Crystal  Case  Functional  Remark  Result
thermal ALD of CuAl on Al/Cu-terminated η2-CuAl(001) (axes b < c < a) from Cu(acac)2, then Al(CH3)3, then H2  doses: 10 Pa for 2 s then 100 Pa for 10 s then 100 Pa for 10 s, with 5 s purges, acac: acetylacetonate  a mean-field microkinetic model on rev-vdW-DF2 (worse than guessing on published processes)  this model missed its lab check; growth from the precursor alone may be false; the precursor already loosens a ligand as it lands; the model has no sink for the precursor's carbon, so any that stays limits growth; saturation is unsure, as dense layers rebuild the surface; the cycles deposit an excess of the co-reactant's metal, with solid Al2O3 favoured; the co-reactant alone keeps depositing its own metal  net Al growth per cycle (400 °C) 3.6 atoms/nm²; net Cu growth per cycle (400 °C) 0.015 atoms/nm²
thermal ALD of CuAl2 on Al/Cu-terminated θ-CuAl2(101) from [Cu(iPr-amd)]2, then Al(C2H5)3  doses: 10 Pa for 2 s then 100 Pa for 10 s, with 5 s purges, iPr-amd: N,N'-diisopropylacetamidinate  a mean-field microkinetic model on rev-vdW-DF2 (worse than guessing on published processes)  this model missed its lab check; growth from the precursor alone may be false; the precursor already loosens a ligand as it lands; the model has no sink for the precursor's carbon, so any that stays limits growth; saturation is unsure, as dense layers rebuild the surface; no growth of CuAl2, with solid AlN favoured; that may be false, as this functional puts deposition too far uphill; the co-reactant alone keeps depositing its own metal; a gap in growth may be false, as a full layer can jam in the model  net Al growth per cycle (300 °C) 0.00 atoms/nm²; net Cu growth per cycle (300 °C) 0.00 atoms/nm²
thermal ALD of NiAl on Al-terminated NiAl(100) using Ni(CO)4 followed by Al(N(CH3)2)3 and then H2  doses: 10 Pa for 2 s then 100 Pa for 10 s then 100 Pa for 10 s, with 5 s purges  a mean-field microkinetic model on rev-vdW-DF2 (worse than guessing on published processes)  this model missed its lab check; growth from the precursor alone may be false; the model has no sink for the precursor's carbon, so any that stays limits growth; saturation is unsure, as dense layers rebuild the surface; by-products leave only because the model's crowding weakens their binding; unlimited, CVD-like growth from an endless supply of gas, off the film's composition, with solid Al2O3 favoured; not yet steady  net Al growth per cycle (400 °C) 48 atoms/nm²; net Ni growth per cycle (400 °C) 23 atoms/nm²